Q: What does r2SCAN give for LaAlWO₆ (P312, no. 149)?
A: The electron mass (in the ab plane) is 1.2 m_e and the electron mass (along c) is 2.1 m_e.

Q: What does r2SCAN give for Tl₄Ca₃F₁₀ (I4/mmm, no. 139)?
A: The electron mass (in the ab plane) is 0.50 m_e and the electron mass (along c) is 5.7 m_e.

Task: estimate the r2SCAN result for double perovskite Sr₂InNbO₆ (P2₁/c, no. 14).
Answer: electron mass (along b) 1.4 m_e, electron mass (at 14° from c) 1.6 m_e and electron mass (at 14° from the normal to the bc plane) 3.1 m_e

Q: What does r²SCAN+rVV10 give for KNpSn₂Cl₈ (P1̄, no. 2)?
A: The electron mass (at 12° from [1−10]) is 49 m_e.

Q: What does r²SCAN+rVV10 give for K₃Tl₃CaBr₈ (R3̄m, no. 166)?
A: The electron mass (in the ab plane) is 0.43 m_e and the electron mass (along c) is 0.92 m_e.

Q: What does r²SCAN+rVV10 give for Tl2PuGeSe4 (P2/m)?
A: The electron mass (at 13° from a) is 3.9 m_e, the electron mass (along b) is 12 m_e and the electron mass (at 13° from the normal to the ab plane) is 15 m_e.

Q: What does r²SCAN+rVV10 give for CsGdMnTe₃ (Cmcm, no. 63)?
A: The electron mass (along c) is 2.3 m_e, the electron mass (along a) is 2.6 m_e and the electron mass (along b) is 22 m_e.

Task: estimate the r2SCAN result for CsCu2Sc3Se6 (C2/m).
Answer: electron mass (at 5° from a) 0.46 m_e, electron mass (along b) 0.88 m_e and electron mass (at 5° from the normal to the ab plane) 3.4 m_e

Q: What does r2SCAN give for CuMgScSe3 (P21/m)?
A: The electron mass (along a) is 0.40 m_e, the electron mass (along b) is 0.40 m_e and the electron mass (normal to the ab plane) is 7.3 m_e.

Q: What does r2SCAN give for K₂MgSi₃O₈ (P1, no. 1)?
A: The electron mass (at 21° from [1−1−1]) is 0.51 m_e and the electron mass (across that direction) is 0.49 m_e.

Task: estimate the r²SCAN+rVV10 result for Rb₂PdBr₄Cl₂ (I4/mmm, no. 139).
Answer: electron mass (in the ab plane) 0.43 m_e and electron mass (along c) 0.87 m_e

Q: What does r²SCAN+rVV10 give for C₉H₈O (P2₁/c, no. 14)?
A: The electron mass (along b) is 6.0 m_e, the electron mass (at 4° from the normal to the ab plane) is 6.0 m_e and the electron mass (at 4° from a) is 8.6 m_e.

Task: estimate the r²SCAN+rVV10 result for Sr(OH)Cl·4H₂O (P1̄, no. 2).
Answer: electron mass (at 14° from [101]) 0.48 m_e, electron mass (at 2° from [10−1]) 0.51 m_e and electron mass (at 4° from the normal to the ac plane) 0.59 m_e

Task: estimate the r2SCAN result for hexagonal Eu(OH)₃.
Answer: electron mass (in the ab plane) 29 m_e and electron mass (along c) 31 m_e

Q: What does r²SCAN+rVV10 give for KAgMgBr₄ (P2₁/m, no. 11)?
A: The electron mass (at 9° from the normal to the ab plane) is 0.39 m_e and the electron mass (across that direction) is 0.35 m_e.

Task: estimate the r²SCAN+U result for Eu₃FeO₆ (Cmc2₁, no. 36).
Answer: electron mass (along c) 15 m_e